{"formula": "monoclinic HfO₂", "sg": "#14", "case": "strontium at the hafnium position neighboring silicon at the hafnium position, most stable geometry for each charge state", "xc": "r2SCAN", "remark": "not checked against measurements", "algebraically smallest eigenvalue of P_ij, the elastic dipole tensor, in the -2 charge state with E_F at the valence-band edge (positive if the crystal expands) [eV]": 0.9, "intermediate principal value of the force dipole tensor (elastic dipole, positive for dilation of the crystal) in the -2 charge state, E_F at the valence band top [eV]": 20.1, "P_max(q = -2, E_F = E_VBM), largest eigenvalue of the elastic dipole tensor (positive = expansion) [eV]": 26.5}